First-principles data

With r²SCAN on r²SCAN+rVV10 geometries, we obtain for a Ta atom (bonded to 5 N, and to O of the surface) of intact adsorbed Ta(NMe2)5 on am-HfO2 with a surface OH concentration of 6.7 per nm² (coverage 0.84 per nm²) (remark: one small patch, and a learned potential made the glass; a bond of the surface opens) a ground-state Bader charge of Ta of 2.67 e, a Bader charge on Ta in the core-hole state, including the charge of the hole of 2.38 e and a core-hole-induced increase in the adsorbate's Bader electron count (overestimates CT) of 0.20.
With r2SCAN, we obtain for a Ta atom (bonded to 1 H at 1.78 Å, 2 O at 2.03 to 2.10 Å and 5 N at 2.25 to 2.44 Å; bonded to the added H; 0.5 Å outside the electrode's outer plane) at interstitial H (1.8 Å into the amorphous HfO2 from the electrode's outer plane) in a stack of TaN(001)/amorphous HfO2/TaN(001) with an excess of 4.8 O atoms nm⁻² (remark: one small model of the interface; the stack has a lower, rebuilt form) a ground-state Bader charge of Ta of 2.49 e.
With r2SCAN, we obtain for tantalum replacing niobium in niobium trialuminide (space group I4/mmm) a QTAIM atomic charge q(Ta) of -1.19 e, a magnetic moment on the Ta atom of 0 Bohr magnetons, a relaxation volume of -0.5 Å^3 and a minimum Ta-Al distance of 2.71 Å.
With r2SCAN, we obtain for Ta migration by the vacancy mechanism in Mo3Si (space group Pm-3n) (on Mo's site, paired with a vacancy of Mo) a Bader charge on Ta at the saddle point of 0.79 e, a Ta magnetic moment at the saddle point of 0 Bohr magnetons, a relaxation volume ΔV_rel at the transition state of 0.2 Å^3, a closest Ta-Mo contact in the saddle-point configuration of 2.47 Å and a closest Ta-Si contact in the saddle-point configuration of 2.65 Å.